| crystal | symmetry | system | experiment | theory | result |
|---|---|---|---|---|---|
| Na2AgP | Cmcm | - | - | HSE06 | calculated E_g (direct) 1.31 eV |
| Rb2Te2 | P-62m | - | - | diffusion Monte Carlo on cohesion (with LDA's fixed nodes, against r2SCAN+rVV10) | ΔE_coh (DMC − DFT) -0.03 eV/atom |
| potassium aurate | Pmmm | - | density 7.06 g/cm³ (X-ray powder diffraction) | r2SCAN | ρ 7.01 g cm⁻³; decomposition energy (negative if stable) 7 meV/atom; E_coh per atom 3.37 eV/atom |
| In2BiSe | I4_1/amd | (100) slab | - | r2SCAN+rVV10 | surface energy γ 0.46 J m⁻² |